First-principles data

| Crystal | Case | Functional | Remark | Result |
|---|---|---|---|---|
| wet-chemical step in which aqueous HF2⁻ breaks the Si-Cl bond on post-halogen-etch silicon (modeled as the cluster Si(SiH3)3-Cl) | 2 additional explicit water molecules, 1 M etchant, associative mechanism | DLPNO-CCSD(T)/CBS//B3LYP-D4 plus ωB97M-V/SMD solvation | this method missed its lab check; no saddle was found, so a constrained structure stands in for it | Gibbs free energy of TS2 (Si–Cl bond cleavage) relative to the separated reactants at 25 °C -4.3 kJ/mol |
| cleavage of the Si–H bond in the SiH(GeH3)F–H cluster model of SiGe by OH⁻ in aqueous solution | 3 additional explicit water molecules, 1 M etchant, associative mechanism | ωB97M-V/SMD//B3LYP-D4 | this method missed its lab check; no saddle was found, so a constrained structure stands in for it | Gibbs free energy of TS2 (Si–H bond cleavage) relative to the separated reactants at 25 °C 20.3 kJ/mol |
| the aqueous cleavage of the V-O bond of VO(OH)2-OVO(OH)2 (a cluster model of V2O5) by HF with H3O⁺ | 3 further explicit waters, etchant at 1 mol/L, its parts already together, a path on which the metal first binds the new group | PBE0-D3(BJ)/SMD//B3LYP-D4 | this method missed its lab check; no saddle was found, so a constrained structure stands in for it; a structure keeps a stray imaginary mode; includes the metal's uptake of water; the metal may hold too few waters; forms with a further bridge, which can be much lower, were left out | Gibbs free energy of TS2 (V–O bond cleavage) relative to the separated reactants at 25 °C 55.3 kJ/mol |
| Si–Si bond cleavage by aqueous NH2O⁻ at the (111)-like SiH-Si corner site of the H-terminated Si10 cage cluster | 3 additional explicit water molecules, 1 M etchant, associative mechanism | r²SCAN-D4/SMD//B3LYP-D4 | this method missed its lab check; no saddle was found, so a constrained structure stands in for it | ΔG(TS2, Si–Si cleavage) vs. separated reactants at 25 °C 57.1 kJ/mol |
| the aqueous cleavage of the Ti-N bond of Ti(OH)3-NHTi(OH)3 (a cluster model of the oxidised surface of a nitride of Ti) by HBr | 3 further explicit waters, etchant at 1 mol/L, its parts already together, a path on which the metal first binds the new group | LC-ωPBE-D3(BJ)/SMD//B3LYP-D4 | this method missed its lab check; no saddle was found, so a constrained structure stands in for it; includes the metal's uptake of water; the metal may hold too few waters; forms with a further bridge, which can be much lower, were left out | Gibbs free energy of TS2 (Ti–N bond cleavage) relative to the separated reactants at 25 °C -26.0 kJ/mol |
| the aqueous oxidation of the Ga-Sb bond of Ga(OH)2(H2O)-SbH2 (a cluster model of GaSb) by Br2 | 3 further explicit waters, etchant at 1 mol/L, multistep oxidation | ωB97M-V/SMD//B3LYP-D4 | this method missed its lab check; no saddle was found, so a constrained structure stands in for it; includes the metal's uptake of water; the metal may hold too few waters | ΔG(separated reactants → transition state 2) for forming the Sb–Br bond at 25 °C -165.6 kJ/mol |
| aqueous cleavage of the Si-N bond of Si(OSiH3)(NH2)2-NHSiH3 (a cluster model of silicon oxynitride) by HO2⁻ (keeping its O-O bond) | 3 additional explicit water molecules, 1 M etchant, associative mechanism | r²SCAN-D4/SMD//B3LYP-D4 | this method missed its lab check; in ωB97M-V/SMD it lies below a neighboring minimum, so is no barrier from that side | Gibbs free energy change from the isolated reactants to the second transition state (hydrogen transfer) at 25 °C 25.7 kJ/mol |
| the aqueous cleavage of the Hf-N bond of Hf(NH2)3-NHHf(NH2)3 (a cluster model of a nitrogen-rich nitride of Hf) by H2O2 (keeping its O-O bond) | 3 further explicit waters, etchant at 1 mol/L, a path on which the metal first binds the new group | ωB97M-V/SMD//B3LYP-D4 | this method missed its lab check; includes the metal's uptake of water; the metal may hold too few waters; forms with a further bridge, which can be much lower, were left out | Gibbs free energy change from the isolated reactants to the second transition state (hydrogen transfer) at 25 °C -417.5 kJ/mol |